{"formula": "Hf2ZrNbN4", "sg": "Pmm2", "xc": "r²SCAN", "a-axis length [angstrom]": 3.192, "b-axis length [angstrom]": 4.513, "c-axis length [angstrom]": 6.405}
{"formula": "5H-CaAlSi", "case": "tin-on-silicon substitution (Sn_Si) (site 3 of 3), 1 out of 20", "xc": "MS-B86bl", "remark": "doubtful: it includes the strain energy of another functional's geometry", "ΔE_sub [eV]": 0.20}
{"formula": "Li4SrBi2", "sg": "R-3m", "case": "(11-20) surface, 4.8 Å film", "xc": "HSE", "computed smallest direct gap [eV]": 1.152}
{"formula": "V4N3", "sg": "I4/mmm", "case": "(100) face, film thickness 4.0 Å", "xc": "HISS", "remark": "doubtful: it includes the strain energy of another functional's geometry", "surface energy [J/m^2]": 1.32}
{"formula": "HfTiPd4Al2", "sg": "P-6m2", "xc": "HSE", "remark": "doubtful: it includes the strain energy of another functional's geometry", "formation enthalpy [eV per atom]": -0.89}
{"formula": "ZrPdIn2", "sg": "Cmcm", "case": "(010) face, film thickness 10.4 Å", "xc": "HSE", "computed band gap [eV]": 0.00}
{"formula": "Pd2Ni2AgIn5", "sg": "P3m1", "xc": "r2SCAN+rVV10", "mean density of states in a window of roughly ±0.2 eV centred on EF [states/eV per atom]": 0.402}
{"formula": "K4Ba4Hg4Bi3Sb", "sg": "P-43m", "xc": "r2SCAN+D3(BJ)", "remark": "doubtful: it includes the strain energy of another functional's geometry", "formation energy referenced to the F-43m phases of KBaHgBi and KBaHgSb [meV atom⁻¹]": 0.062}
{"formula": "Ba3NbTi2O9", "sg": "P-3m1", "case": "neutral oxygen vacancy defect (Vac_O) (next to 1 Nb and 1 Ti), 30-atom supercell", "xc": "r²SCAN", "average outward breathing displacement of the defect's nearest neighbours [angstrom]": 0.119, "maximum host-atom displacement [angstrom]": 0.130}
{"formula": "Y2Sc4InN7", "sg": "R-3m", "case": "neutral scandium vacancy defect (Vac_Sc) (site 2 of 2), 42-atom supercell", "xc": "HSE", "remark": "doubtful", "net μ_spin per cell [μB]": 1}
{"formula": "Mg3Cd2ZnS6", "sg": "P3m1", "case": "neutral interstitial hydrogen atom (H_i), 48-atom supercell", "xc": "HSE", "remark": "doubtful", "net μ_spin per cell [μB]": 0.500, "largest atomic spin magnetic moment [μB]": 0.106}
{"formula": "Cd3ZnS3Te", "sg": "Cm", "case": "(010) face, film thickness 10.3 Å", "xc": "HSE", "average nearest-neighbor distance [angstrom]": 2.458, "vertical distance between the film's topmost and bottommost nuclei [angstrom]": 9.396, "separation of the closest pair of atoms [angstrom]": 2.275}
{"formula": "YB", "sg": "R-3m", "xc": "vdW-DF2", "mean density of states in a window of roughly ±0.4 eV centred on EF [states/eV per atom]": 0.764}
{"formula": "ZnCd4S4Se", "sg": "P1", "xc": "HSE", "average distance between Zn and its 4 nearest neighbours [angstrom]": 2.390}
{"formula": "ScNi2Zn", "sg": "P4/mmm", "case": "(110) surface, 6.6 Å film", "xc": "r²SCAN", "average nearest-neighbor distance [angstrom]": 2.503, "vertical distance between the film's topmost and bottommost nuclei [angstrom]": 4.731, "separation of the closest pair of atoms [angstrom]": 2.388}
{"formula": "rock-salt TaC", "sg": "Fm-3m", "case": "Ru substituting for Ta, 1 in 16", "xc": "GGA-PBEsol", "remark": "doubtful", "ΔE_sub [eV]": 3.60}
{"formula": "MgLaSn", "sg": "Fmmm", "xc": "r2SCAN+SOC", "mean density of states in a window of roughly ±0.4 eV centred on EF [states/eV per atom]": 0.443}
{"formula": "Zr4SnC2Se", "sg": "P-6m2", "case": "(11-20) face, film thickness 8.5 Å", "xc": "HSE03", "remark": "doubtful: it includes the strain energy of another functional's geometry", "surface energy [J/m^2]": 2.03}
{"formula": "PtCoO2 delafossite", "xc": "r2SCAN+rVV10", "mean density of states in a window of roughly ±0.4 eV centred on EF [states/eV per atom]": 0.157}
{"formula": "AlSiSe", "sg": "C2/m", "xc": "LDA", "atomic volume [Å³/atom]": 22.7}
{"formula": "Li2NiO3", "sg": "C2/m", "case": "palladium-on-nickel substitution (Pd_Ni), 1 out of 12", "xc": "HSE", "computed largest gap near EF [eV]": 2.876, "computed energy of the lowest unoccupied state relative to the highest occupied state [eV]": 2.876}
{"formula": "M'-yttrium orthotantalate", "sg": "P2/c", "case": "calcium-on-yttrium substitution (Ca_Y), 1 out of 4", "xc": "r2SCAN+D3(BJ)-ATM", "net μ_spin per cell [μB]": 0.948, "largest atomic spin magnetic moment [μB]": 0.073}
{"formula": "La3Pt2Si4", "sg": "C2/m", "case": "neutral lanthanum-on-platinum antisite (La_Pt), 27-atom supercell", "xc": "rSCAN", "mean density of states in a window of roughly ±0.4 eV centred on EF [states/eV per atom]": 0.524}
{"formula": "Tl2SeI4", "sg": "I4/mmm", "case": "neutral iodine vacancy defect (Vac_I), 28-atom supercell, referenced to the pure elements", "xc": "r2SCAN+rVV10", "remark": "doubtful: it includes the strain energy of another functional's geometry", "E_form [eV]": 1.78}
{"formula": "MgHg2Zn2Te5", "sg": "R3m", "case": "(11-20) face, film thickness 8.9 Å", "xc": "PET-OMAD-S (machine-learned potential)", "surface energy [J/m^2]": 0.22}
{"formula": "Cs2InBiI6", "sg": "R-3", "case": "(10-10) face, film thickness 7.7 Å", "xc": "GGA-PBEsol", "computed smallest direct gap [eV]": 1.406}
{"formula": "Ga7N2P3As2", "sg": "P1", "case": "sulfur-on-nitrogen substitution (S_N) (site 2 of 2), 1 out of 4", "xc": "GGA-PBEsol", "remark": "doubtful", "ΔE_sub [eV]": -0.64}
{"formula": "Mg2TaN3", "sg": "C2/m", "xc": "DD-RSH-CAM", "computed largest gap near EF [eV]": 2.450, "computed energy of the lowest unoccupied state relative to the highest occupied state [eV]": 2.450}
{"formula": "K6MnTe4", "sg": "P63mc", "case": "neutral Te vacancy (7-fold site), 44-atom cell, from the pure elements", "xc": "GGA-PBEsol", "E_form [eV]": 3.70}
{"formula": "Sb13SeTe21", "sg": "R3", "xc": "rVV10", "remark": "doubtful: the moment doesn't fit the electron count, so bands are partly filled on this k-mesh", "largest atomic spin magnetic moment [μB]": 0.107}
{"formula": "CrV2MoN4", "sg": "P3m1", "case": "(11-20) face, film thickness 5.5 Å", "xc": "GGA-PBEsol", "total magnetic moment per atom [Bohr magnetons per atom]": 0.15}
{"formula": "TiCu2Al", "sg": "P4mm", "case": "neutral titanium vacancy defect (Vac_Ti) (site 3 of 3), 48-atom supercell", "xc": "r2SCAN+D3(BJ)", "mean density of states in a window of roughly ±0.4 eV centred on EF [states/eV per atom]": 0.521}